Computed values

- transition state of the gas-phase abstraction Ni(tmeda)Cl2 + Cl → Ni(CH3N(CH3)CH2CHN(CH3)CH3)Cl2 + HCl, doublet path; tmeda: tetramethylethylenediamine: ωB97X-D3(BJ) (remark: spin-contaminated) bond-breaking C···H distance 1.37 Å, C–H Mayer BO (bond being broken) 0.42, forming Cl–H bond length 1.49 Å, BO_Mayer(Cl–H) of the forming bond 0.61